Simulation summary

α-cristobalite SiO2(101) with 4.9 single silanols per nm², band of the umbrella of CH3 bonded to N (6 modes per cell) at the reacting site before the step O-Mo(NMe2)3* → O-MoH(NMe2)2* + MeN=CH2 (earlier: Mo(NMe2)4 binds at O-H and loses NMe2 as HNMe2), 1.6 nm² cell; r2SCAN+rVV10 (remark: not checked against measurements); infrared intensity I⊥ (per cell, field perpendicular to the surface plane) 1.6 km/mol